Simulation summary

Compound & Case & Method & Remark & Result \\
\hline
Ti substituting for Ni at the coincidence interface of NiAl(110) with Ta-terminated WC-type TaN(0001) & substituting on the most open Ni site, one solute atom per 1.51 nm², matched at 13:20 surface cells, rotated by 16.1°, TaN strained by 1.5% and -0.6% & r2SCAN & not checked against measurements; an idealized interface, with no sites tried inside the TaN & segregation energy E$_{seg}$ (zero: solute substituting in bulk NiAl, negative: bound) -0.99 eV \\
Ru substituting for Al at the Σ7 (321)[-111] symmetric tilt grain boundary in CsCl-type NiAl & one solute atom per 0.92 nm² & RPBE & not checked against measurements & minimum segregation energy over all sites, relative to a substitutional site in bulk NiAl (negative if bound) -0.48 eV \\